Compound; Space group; Functional; States at the Fermi level per eV per atom of its element (Hf 5d); States at the Fermi level per eV per atom of its element (Zr 4d); States at the Fermi level per eV per atom of its element (Fe 3d)
ordered Hf0.5Zr0.5Fe2; F-43m, cubic; r2SCAN meta-GGA; 0.52; 0.47; 0.40